DFT results

| Crystal | Symmetry | Functional | Result |
|---|---|---|---|
| Pb2YNbO6 | No. 12 | HSE | theoretical direct band gap 3.302 eV; median energy of optical transitions 7.454 eV |
| ordered HfFeIrIn0.5Ga0.5 | No. 115 | r²SCAN | optical reflectance for 589 nm light 52.35 %; optical constant n at 589 nm 4.296; 589 nm extinction coefficient 2.832; optical constant n at 193 nm 1.916; 193 nm extinction coefficient 2.405 |